According to HSE06, a substitutional niobium dopant in Si (silicon) (charge 0, spin 1/2, about D2d symmetry, nucleus: Si with 4 Si at 2.34 to 2.36 Å, 3.88 Å from the atom with the most spin, mean of 8 alike) (remark: the isotropic part lacks core polarization) has a ²⁹Si isotropic hf coupling (Axx + Ayy + Azz)/3 of -25.8 MHz and a ²⁹Si anisotropic hyperfine parameter b (with A∥ = a + 2b) of -1.15 MHz.
According to DD-PBE0 on HSE06 geometries, Fe on Si's site in 4H-SiC [P63mc] (4H polytype, charge -2, spin 2, on the hexagonal site of Si, about Cs symmetry, nucleus: Si with 4 C at 1.82 to 1.91 Å, 3.07 Å from the atom with the most spin, mean of 3 alike) (remark: sensitive to the k-mesh; the isotropic part lacks core polarization) has a ²⁹Si isotropic hf coupling (Axx + Ayy + Azz)/3 of -6.97 MHz and a ²⁹Si anisotropic hyperfine parameter b (with A∥ = a + 2b) of -0.51 MHz.
At the DD-PBE0 on HSE06 geometries level, silicon-site carbon neighboring a vacant silicon site in β-silicon nitride (charge 0, spin 1, about C1 symmetry, nucleus: Si with 4 N at 1.70 to 1.80 Å, 1.7 Å from the atom with the most spin) (remark: the ground state is unsure; the isotropic part lacks core polarization) shows a ²⁹Si isotropic hf coupling (Axx + Ayy + Azz)/3 of 15.8 MHz and a ²⁹Si anisotropic hyperfine parameter b (with A∥ = a + 2b) of -0.84 MHz.